Simulation summary

K4Pt2SeS3 (C2) | DFT-PBEsol (remark: doubtful) | harmonic mean of the directional hole effective masses: 1.377 m_e
monoclinic SnAlNaTe2Se2 (C2, #5) | DFT (LDA) | harmonic mean of the directional hole effective masses: 0.365 m_e | mixing energy relative to NaAlSnSe4 and NaAlSnTe4 in the I-4 structure: -2.801 meV per atom
cubic HfCa6S8 (Fm-3m, #225) | DFT-PBEsol | harmonic mean of the directional hole effective masses: 0.601 m_e | shear modulus (VRH average): 36.67 GPa | polycrystalline Young's modulus (Hill): 89.96 GPa | C11: 119.5 GPa | C12: 22.48 GPa
PbHgZn2S4 (R3m) | PBEsol+U | harmonic mean of the directional hole effective masses: 0.571 m_e
rhombohedral Mg2Ge3S3Se2 (R-3m, #166) | DFT-r2SCAN | harmonic mean of the directional hole effective masses: 0.312 m_e
tetragonal Mg2SiTe4 (I-42m, #121) | AM05 (remark: doubtful) | harmonic mean of the directional hole effective masses: 0.671 m_e
Sc3InBN5 (Imm2) | DFT-r2SCAN | harmonic mean of the directional hole effective masses: 0.713 m_e
monoclinic In2ScYN4 (P2/m, #10) | mBJ (remark: doubtful) | harmonic mean of the directional hole effective masses: 0.507 m_e
Sr2Sb2O2S3 (C2/m) | PBEsol+D3 | harmonic mean of the directional hole effective masses: 0.422 m_e
Cs2MgPbSe2S2 (C2) | TASK | harmonic mean of the directional hole effective masses: 1.060 m_e
triclinic ordered AuAlSe1.5S0.5 (P1, #1) | mBEEF | harmonic mean of the directional hole effective masses: 0.427 m_e
trigonal Lu2O2Te (P-3m1, #164) | DFT-PBEsol (remark: doubtful: the gap is so narrow that the bands may be inverted) | harmonic mean of the directional hole effective masses: 0.330 m_e
HfSn4S10 (C2/m) | r2SCAN+rVV10 | harmonic mean of the directional hole effective masses: 0.678 m_e
monoclinic AuSbO2 (P21/m, #11) | OFR2 | harmonic mean of the directional hole effective masses: 1.545 m_e
rhombohedral ordered InSe0.75S0.25 (R3m, #160) | r2SCAN+D3(BJ) | harmonic mean of the directional hole effective masses: 0.260 m_e
cubic VAu3Te4 (P-43m, #215) | DFT-r2SCAN | harmonic mean of the directional hole effective masses: 0.291 m_e | shear modulus (VRH average): 14.43 GPa | polycrystalline Young's modulus (Hill): 37.24 GPa | C11: 48.50 GPa | C12: 20.10 GPa